1. α-quartz SiO2 (space group P3221), Zr-Na pair (Zr_Si–Na_i), charge +1, atom: Na with 6 O at 2.19 to 2.56 Å and 2 Si at 2.82 to 2.84 Å, part of the defect: PBEsol ΔSCF on r²SCAN geometries (remark: such values missed their lab check, which had only other elements) core-level Na 1s binding-energy shift (relative to interstitial Na at charge +1) -0.17 eV
2. wurtzite ZnO (space group P63mc), Na-vacancy pair (NaZn–VO), charge +1, atom: Na with 3 O at 2.15 to 2.18 Å, part of the defect: PBEsol ΔSCF on r²SCAN geometries (remark: such values missed their lab check, which had only other elements) core-level Na 1s binding-energy shift (relative to Na on Zn's site at charge -1) 1.78 eV
3. diamond cubic Si (space group Fd-3m), Sn-Na pair (Sn_Si–Na_i), charge +1, atom: Na with 9 Si at 2.51 to 2.80 Å and 1 Sn at 2.83 Å, part of the defect: PBEsol ΔSCF on r²SCAN geometries (remark: such values missed their lab check, which had only other elements; one k-point can split like atoms by about 0.3 eV) core-level Na 1s binding-energy shift (relative to interstitial Na at charge +1) 0.01 eV